Simulation summary

Compound & Case & Method & Remark & Result \\
\hline
InGaZnO₄ in the amorphous phase & Zn atom (bonded to 4 O; 3.64 Å from the defect) at an O vacancy holding two H (charge 0; as two H on metals; the missing O was bonded to 2 In, 1 Ga and 1 Zn; nearest metals Ga at 2.1 Å, In at 2.2 Å, Zn at 2.3 Å, In at 2.5 Å and Zn at 3.2 Å) & HSE06 on r²SCAN geometries & such values missed their lab check; a learned potential made the glass & C_Q(⁶⁷Zn) -22.4 MHz \\
amorphous In-Ga-Zn-O (In:Ga:Zn = 1:1:2) & Zn atom (bonded to 5 O at 1.93 to 2.49 Å), pristine, quenched model 5 & DFT-r2SCAN & such values missed their lab check; a learned potential made the glass & C_Q(⁶⁷Zn) 19.6 MHz; EFG tensor asymmetry 0.76 \\